{"compound": "ALD surface step NH3* + F* → NH2* + HF* on Mo(110) with 7.1 nm⁻² of preadsorbed F", "system": "slab area 1.12 × 10⁻¹⁴ cm² per cell", "method": "rev-vdW-DF2", "remark": "the layer rearranges into a higher form than its reference, and a lower one may exist", "stretched N-H bond length in the TS geometry (bond breaking) [angstrom]": 2.07, "dTS(H-F), forming bond [angstrom]": 0.96, "magnitude of the imaginary vibrational wavenumber at the saddle point, slab kept rigid [cm^-1]": 144, "net atomic Bader charges summed over the adsorbate in the transition state [e]": -0.51, "ΔZPE‡ (forward) [eV]": -0.10}
{"compound": "the reaction NH* → H* + N* on N-terminated ε-TaN(10-11)", "method": "rev-vdW-DF2", "stretched N-H bond length in the TS geometry (bond breaking) [angstrom]": 1.46, "magnitude of the imaginary vibrational wavenumber at the saddle point, slab kept rigid [cm^-1]": 1283, "net atomic Bader charges summed over the adsorbate in the transition state [e]": -1.40, "ΔZPE‡ (forward) [eV]": -0.15}
{"compound": "reaction Ti(CH3CH(CH3)O)2(NH3)* → Ti(CH3CH(CH3)OH)(CH3CH(CH3)O)(NH2)* on N/Ti-terminated TiN(100)", "method": "rev-vdW-DF2", "stretched N-H bond length in the TS geometry (bond breaking) [angstrom]": 1.36, "dTS(O-H), forming bond [angstrom]": 1.19, "magnitude of the imaginary vibrational wavenumber at the saddle point, slab kept rigid [cm^-1]": 982, "net atomic Bader charges summed over the adsorbate in the transition state [e]": -0.01, "ΔZPE‡ (forward) [eV]": -0.10}
{"compound": "splitting of surface-bound Mo(NH)(PF3)2 into surface-bound MoN(PF3)2 and one hydrogen adatom on the (001) face of beta-Mo2N terminated by molybdenum and nitrogen", "method": "rev-vdW-DF2", "stretched N-H bond length in the TS geometry (bond breaking) [angstrom]": 1.40, "magnitude of the imaginary vibrational wavenumber at the saddle point, slab kept rigid [cm^-1]": 1189, "net atomic Bader charges summed over the adsorbate in the transition state [e]": -1.16, "ΔZPE‡ (forward) [eV]": -0.23}